* Cu2CdTiS2Se2 (Fmm2): LDA average volume per atom 20.5 Å³ per atom
* Ti3Nb (Amm2): SCAN calculated VBM–CBM gap 0.00 eV; vs experiment: Ti3Nb (phase not stated): band gap 0 eV (a metal, no gap)
* YCu2Zn3 (P6/mmm): PBEsol heat of formation -0.32 eV per atom
* TiRhPt (P6_3/mmc): PBEsol (remark: without LO-TO splitting) ω_max(Γ) 243 cm-1
* In3GaAsPSb2 (Cm): r2SCAN (remark: without LO-TO splitting) ω_max(Γ) 330 cm-1
* SnGeSi6 (Pm), +2.25% shear, axes [100] and [001]: r2SCAN lowest zone-center optical phonon frequency (negative if imaginary) 54.53 cm-1
* KAs4O6I (P6/mmm): PET-MAD-S 1.6 (machine-learned potential) direction-averaged lattice contribution to the thermal conductivity at 300 K 3.601 W/mK, κ_lat ⊥ c at 300 K 5.178 W/mK, κL along the c axis at 300 K 0.447 W/mK, mean κ_lat of the monoisotopic crystal at T = 300 K 3.603 W/mK
* LiCuInAlSe4 (I-4): HSE06 highest Gamma-point phonon wavenumber of the calculated cell 371.7 cm-1, mixing energy relative to Cu2InAlSe4 and Li2InAlSe4 in the I-4 structure 5.001 meV/atom
* AlB2-type tungsten diboride: HSE06 density of states within about 0.2 eV of the Fermi energy 0.397 states/eV per atom, avg. Fermi velocity vF 8.605 10⁵ m/s
* SrGaAlS4 (P4/nbm): MS-PBEl average volume per atom 24.6 Å³ per atom
* Cs2SbOF5 (I4mm), lattice parameters set to Cs2BiOF5 values: DD-RSH-CAM calculated VBM–CBM gap 8.86 eV
* Sr2ZrO4 (Pbam): r2SCAN ρ 5.232 g/cm³, ⟨dNN⟩ 2.220 Å, lattice parameter a 6.052 Å, lattice parameter b 10.25 Å, c-axis length 3.381 Å, Zr-site bond length averaged over the 6 nearest neighbours 2.145 Å
* Mg2AuGaSe4 (I-42m): PBEsol (remark: without LO-TO splitting) ω_max(Γ) 281 cm-1
* CaMgPd6 (P4/mmm): r2SCAN ρph(300 K) in the ab plane 13.36 μΩ·cm, phonon-limited electrical resistivity ρc at 300 K 12.62 μΩ·cm, electron-phonon coupling parameter 0.250, mean free path of electrons at 300 K 13.61 nm
* CuAu-ordered copper indium disulfide, (001) in-plane biaxial strain of +1%, no out-of-plane cell relaxation: BEEF-vdW energy relative to the unstrained structure 1.602 meV/atom, average in-plane normal stress (+ tensile, − compressive) 1.263 GPa
* EuZn3In (I4mm): PBEsol net magnetic moment μ 1.40 μB per atom